r²SCAN gives substitutional Cd on the Al site (Cd_Al) in AlVO4 [F-43m] (1/8 substitution) an average distance from the dopant site to its 4 nearest neighbors of 2.144 Å and a change in cell volume per atom of -2.585 %.
HSE predicts that substitutional Bi on the Ag site (Bi_Ag) in chalcopyrite AgGaS2 (1/8 substitution) (remark: doubtful: the cells may differ in a second way, such as a distortion that only some of them made, so their differences needn't come from the stated change) has an average distance from the dopant site to its 4 nearest neighbors of 2.780 Å.
r²SCAN gives substitutional As on the Cu site (As_Cu) in chalcopyrite CuAlSe2 (1/10 substitution) (remark: doubtful: a label or description may not fit the structure that was computed) an average distance from the dopant site to its 4 nearest neighbors of 2.652 Å.
GGA-PBEsol predicts that Li substituting for Mn in CsMnAs [P4/nmm] (1 in 8) has an average distance from the dopant site to its 4 nearest neighbors of 2.519 Å.
rev-vdW-DF2 gives Ga substituting for Hg (4-fold site) in HgS [Pmn21] (1 in 12) an average distance from the dopant site to its 4 nearest neighbors of 2.341 Å and a change in cell volume per atom of -3.749 %.
r²SCAN gives Ru substituting for In in AuIn2 [Fm-3m] (25% Ru) an average distance from the dopant site to its 4 nearest neighbors of 2.743 Å and a change in cell volume per atom of -8.551 %.
HSE gives substitutional Sn on the Au site (Sn_Au) in AuPO4 [C2/c] (1/6 substitution) (remark: doubtful: the cells may differ in a second way, such as a distortion that only some of them made, so their differences needn't come from the stated change) an average distance from the dopant site to its 4 nearest neighbors of 2.009 Å.
r²SCAN+D3(BJ) predicts that In substituting for Cu (site 1 of 2) in Cu2ZnSnO4 [Pmm2] (1 in 8) has an average distance from the dopant site to its 4 nearest neighbors of 2.129 Å.
r²SCAN predicts that substitutional Co on the Fe site (Co_Fe) in K3NaFe2O8 [P-3m1] (1/6 substitution) (remark: doubtful: the run may have ended in a false, metastable or unconverged electronic or spin state) has an average distance from the dopant site to its 4 nearest neighbors of 1.667 Å.
r²SCAN gives substitutional Ni on the Ga site (Ni_Ga) in TlSe-type InGaTe2 (1/8 substitution) (remark: doubtful: a reported test of magnetic order or of stability may not show what is said of it) an average distance from the dopant site to its 4 nearest neighbors of 2.574 Å.
r²SCAN gives As substituting for Se in Sc2SSe2 [Immm] (6.25% As) (remark: doubtful: the cells may be in different spin or electronic states, so their differences needn't come from the stated change) an average distance from the dopant site to its 4 nearest neighbors of 2.698 Å.
r²SCAN gives substitutional Se on the Cl site (Se_Cl) in LiAgCl2 [I-42d] (1/16 substitution) an average distance from the dopant site to its 4 nearest neighbors of 2.578 Å and a change in cell volume per atom of -2.837 %.
r²SCAN+rVV10 gives substitutional Br on the S site (Br_S) in Fe2SSe [P4mm] (1/8 substitution) (remark: doubtful: the cells may be in different spin or electronic states, so their differences needn't come from the stated change) an average distance from the dopant site to its 4 nearest neighbors of 2.636 Å.
r²SCAN predicts that O substituting for P (site 3 of 3) in Al7N4P3 [Cm] (1 in 6) (remark: doubtful: a label or description may not fit the structure that was computed) has an average distance from the dopant site to its 4 nearest neighbors of 2.130 Å.
r²SCAN predicts that In substituting for Cd (site 2 of 5) in Cd5ZnS5Te [Cm] (6.67% In) (remark: doubtful: the k-mesh, or the interpolation on it, may be too coarse) has an average distance from the dopant site to its 4 nearest neighbors of 2.660 Å.
r²SCAN gives substitutional Fe on the Zn site (Fe_Zn) (site 2 of 3) in Mg4CdZn3O8 [P3m1] (1/12 substitution) (remark: doubtful: the run may have ended in a false, metastable or unconverged electronic or spin state) an average distance from the dopant site to its 4 nearest neighbors of 1.967 Å and a change in cell volume per atom of 0.219 %.
r²SCAN predicts that substitutional Bi on the Cu site (Bi_Cu) in CuBC4N4 [P-43m] (1/4 substitution) has an average distance from the dopant site to its 4 nearest neighbors of 2.447 Å and a change in cell volume per atom of 3.124 %.
r²SCAN predicts that Bi substituting for Hg in HgZn3Te4 [Pmn21] (1 in 4) (remark: doubtful: the k-mesh, or the interpolation on it, may be too coarse) has an average distance from the dopant site to its 4 nearest neighbors of 3.090 Å.
r²SCAN gives substitutional Si on the Al site (Si_Al) (site 2 of 2) in InGaAlSb3 [P3m1] (x_Si = 12.5%) (remark: doubtful: the k-mesh, or the interpolation on it, may be too coarse) an average distance from the dopant site to its 4 nearest neighbors of 2.674 Å.
r²SCAN gives substitutional Ga on the Cd site (Ga_Cd) (site 5 of 7) in Cd7STe6 [R3m] (1/21 substitution) (remark: doubtful: the k-mesh, or the interpolation on it, may be too coarse) an average distance from the dopant site to its 4 nearest neighbors of 2.648 Å.
r²SCAN gives substitutional Bi on the Ag site (Bi_Ag) (site 1 of 2) in Ag3PS4 [Pmn21] (1/12 substitution) an average distance from the dopant site to its 4 nearest neighbors of 2.772 Å and a change in cell volume per atom of 2.015 %.
r²SCAN gives Au substituting for Zn (site 2 of 3) in alpha-Zn3P2 [P42/nmc] (1 in 24) (remark: doubtful: the result may have an error that comes from the set-up or the analysis) an average distance from the dopant site to its 4 nearest neighbors of 2.493 Å.
r²SCAN gives substitutional Pt on the In site (Pt_In) in cubic InN (1/27 substitution) (remark: doubtful: the run may have ended in a false, metastable or unconverged electronic or spin state) an average distance from the dopant site to its 4 nearest neighbors of 2.092 Å and a change in cell volume per atom of -0.234 %.
GGA-PBEsol predicts that Au substituting for Ni (4-fold site) in NiTeO2 [P1] (1 in 8) has an average distance from the dopant site to its 4 nearest neighbors of 2.698 Å and a change in cell volume per atom of 10.83 %.